Compound; Space group; Case; Theory; Remark; Result
HfCo₂Si₂; I4/mmm, tetragonal; -; GGA-PBE; -; V/N 13.5 Å³/atom
AlInTi₄C₂; P-6m2, hexagonal; S_{C}, sublattice concentration 1/8; GGA-PBEsol; -; substitutional energy -0.29 eV
Hf4TaC5; I4/m; -; revPBE; -; average DOS within approximately ±0.4 eV of the Fermi level 0.185 states/eV per atom
PtSnSe₄; P2/m, monoclinic; -; optB88-vdW; doubtful: it includes the strain energy of another functional's geometry; E_form -0.37 eV/atom
Al2CO; P-6m2; (11-20) surface, 6.9 Å film; PET-OMat-S (machine-learned potential); -; surface energy 1.32 J m-2
Ga₃AsSb₂; Imm2, orthorhombic; (010)-oriented surface, t_film = 19.0 Å; r²SCAN+D4; doubtful: it includes the strain energy of another functional's geometry; surface energy 0.68 J m-2
W4SeTe7; Pm; Fe substituting for W (site 1 of 4), 1 in 8; optB88-vdW; -; "total spin magnetic moment of the cell 2 Bohr magnetons; maximum site-projected spin moment 2.018 Bohr magnetons"
In₃NPAs; P3m1, trigonal; (11-20)-oriented surface, t_film = 4.0 Å; GGA-PBEsol; -; surface energy 0.39 J m-2
Bi2InSbTe3Se3; Cm; sheet, 2 layers; PBE+D3(BJ); -; calculated E_g 0.43 eV
TiSi₂; -; (001)-oriented film, approximately 7 Å thick, with Ta on the outermost Si sites; r²SCAN; -; average DOS within approximately ±0.2 eV of the Fermi level 1.049 states/eV per atom
Al₅SbP₂As₂; P1, triclinic; -; PET-MAD-S 1.6 (machine-learned potential); -; V/N 23.1 Å³/atom
SiGeC2; P-4m2; -; PBE0@PBE; -; calculated E_g 2.95 eV
VNbN₂; P3m1, trigonal; (11-20)-oriented surface, t_film = 4.6 Å; GGA-PBEsol; -; "average nearest-neighbor distance 1.881 angstrom; distance between the top and bottom atomic planes of the slab 3.285 angstrom; separation of the closest pair of atoms 1.828 angstrom"
RuTiSr₂O₆; P4/mmm, tetragonal; H_{O} (next to 2 Ru), sublattice concentration 1/24; TPSS; doubtful: it includes the strain energy of another functional's geometry; substitutional energy 3.06 eV
HgCd₂S₂Te; P3m1, trigonal; (11-20)-oriented surface, t_film = 6.4 Å; PW91; -; calculated E_g^dir 1.304 eV
zinc-blende BP; F-43m; (110) surface, 4.8 Å film; PBE+D3(BJ); -; WF 5.87 eV